Within r2SCAN+U, triclinic Ba16CrV7F48 [No. 2] is found to have a volume per atom of 17.1 Å³ per atom. Within r²SCAN, triclinic CaSc8SiS10 [No. 1] is found to have a modulus of rigidity of 51 GPa and an E of 124 GPa. Within r²SCAN, tetragonal TiFePt2 [No. 139] is found to have a ΔE_f of -0.78 eV atom⁻¹. Within r²SCAN, TiNbAl5Si [P4/mmm] is found to have a modulus of rigidity of 105 GPa and an E of 249 GPa. Within r²SCAN, the (10-10) surface of rhombohedral Zr2WRe3 [No. 148] is found to have a vacuum work function of 4.16 eV. rhombohedral CdAl3Sb3Se [No. 160] was studied in r²SCAN, where its electronic contribution to the dielectric constant from r2SCAN equals 9.68. Within r2SCAN+rVV10, Sr7Mg2Sb2Te6 [P-3m1] is found to have a volume per atom of 35.4 Å³ per atom. K2CaCu2Ge2Se6 [C2] was studied in r²SCAN, where its ΔE_f equals -0.91 eV atom⁻¹. Within HSE06, MgBe3O4 [Pmn21] is found to have a volume per atom of 7.9 Å³ per atom. ScAlSe3 [C2/m] was studied in r²SCAN, where its volume per atom equals 24.4 Å³ per atom. Within r²SCAN, the (0 1 0) surface of triclinic Sc7Ti22TaW3N33 [No. 1] is found to have a specific surface energy of 1.75 J/m^2. Within r²SCAN, orthorhombic Nd3Mn4Sn4 [No. 71] is found to have a ΔE_f of -0.54 eV atom⁻¹. Within r2SCAN+U+rVV10, the (10-13) surface of TlFe(CO3)(SeO3) [P31c] is found to have a specific surface energy of 0.53 J/m^2. cubic Co3Al4 [No. 230] was studied in r²SCAN, where its volume per atom equals 12.7 Å³ per atom. Within r²SCAN, orthorhombic BaHfSeS2 [No. 62] is found to have a volume per atom of 25.6 Å³ per atom. monoclinic Y2AlSi [No. 11] was studied in PBEsol, where its mean E_vac for a set of vacancies equals 2.41 eV.